Simulation summary

With r2SCAN meta-GGA, we obtain for the (0001) surface plane of intermetallic Ir₂Pt (space group P3̄m1, trigonal) (thickness t = 20.0 Å) a surface energy of 2.8 J/m2.

With MS0, we obtain for the (110) surface plane of RbInPo (space group Cmcm, orthorhombic) (thickness t = 8.9 Å) (remark: doubtful: it includes the strain energy of another functional's geometry) a surface energy of 0.4 J/m2.

Calculations on the (001) surface of Ag2Cu3Al2 (space group C2/m) (20.8 Å film) with DFT (PBEsol) yield a surface energy of 1.3 J/m2.

Calculations on the (101̄0) surface plane of intermetallic FeCo₅ (space group P6̄2m, hexagonal) (thickness t = 3.7 Å) with DFT-LDA (remark: doubtful: it includes the strain energy of another functional's geometry) yield a surface energy of 3.6 J/m2.

With r2SCAN meta-GGA, we obtain for the (10-10) surface of HfZr2C3 (space group P-3m1) (8.5 Å film) a surface energy of 4.0 J/m2.

Calculations on the (100) surface plane of intermetallic VPd₅ (space group Cmmm, orthorhombic) (thickness t = 5.8 Å) with r2SCAN meta-GGA yield a surface energy of 1.8 J/m2.

With HISS, we obtain for the (001) surface plane of inverse perovskite Ba₃GeO (space group Pnma, orthorhombic) (thickness t = 3.7 Å) (remark: doubtful: it includes the strain energy of another functional's geometry) a surface energy of 0.5 J/m2.

With r²SCAN+SOC, we obtain for the (110) surface of TaCu2Al (space group P4/mmm) (6.1 Å film) a surface energy of 2.0 J/m2.

With r²SCAN+D3(BJ), we obtain for the (112̄0) surface plane of rubidium lithium tin chloride (RbLiSnCl₆) (space group P312, trigonal) (thickness t = 6.5 Å) a surface energy of 0.2 J/m2.

Calculations on the (100) surface plane of calcium palladium platinum germanide (CaPdPtGe₂) (space group I4̄m2, tetragonal) (thickness t = 8.6 Å) with DFT (PBEsol) yield a surface energy of 1.0 J/m2.

With DFT-LDA, we obtain for the (11-20) surface of BaPdZnAl (space group R3m) (6.5 Å film) (remark: doubtful: it includes the strain energy of another functional's geometry) a surface energy of 0.9 J/m2.

With r2SCAN meta-GGA, we obtain for the (100) surface plane of nickel gallium phosphide (Ni₇GaP₂) (space group I4/mmm, tetragonal) (thickness t = 7.2 Å) a surface energy of 1.8 J/m2.